Simulation summary

CaLaPrZn (I4/mmm, no. 139); DFT (PBEsol); energy of formation -0.03 eV/atom
AlPbTe3 (P-31m, no. 162); DFT-LDA; energy of formation -0.12 eV/atom
Ag3AlGa2Se6 (P31m, no. 157); DFT (PBEsol); energy of formation -0.37 eV/atom
Mg4TaNbN6 (C2, no. 5); HSE06 hybrid DFT; energy of formation -1.14 eV/atom
InAl3Sb2As2 (P3m1, no. 156); PET-MAD-S 1.6 (machine-learned potential); energy of formation -0.34 eV/atom
Sc3In2GaN6 (P3m1, no. 156); r²SCAN+D3(BJ) (remark: doubtful: it includes the strain energy of another functional's geometry); energy of formation -1.10 eV/atom
GaAlO3 (P21/m, no. 11); RPA@r²SCAN; energy of formation -2.69 eV/atom
CdZn3S4 (Pmm2, no. 25); r²SCAN+D3(BJ) (remark: doubtful: it includes the strain energy of another functional's geometry); energy of formation -0.95 eV/atom
NaAg3Li2Sb2 (P3m1, no. 156); DFT (PBEsol); energy of formation -0.24 eV/atom
CaAgPO4 (I-4); r²SCAN+D3(BJ); energy of formation -2.31 eV/atom
Na2CoSnO4 (P2/m, no. 10); r2SCAN meta-GGA; energy of formation -1.71 eV/atom
Pb4CdSe5 (I4/m, no. 87); PET-MAD-S 1.6 (machine-learned potential); energy of formation -0.67 eV/atom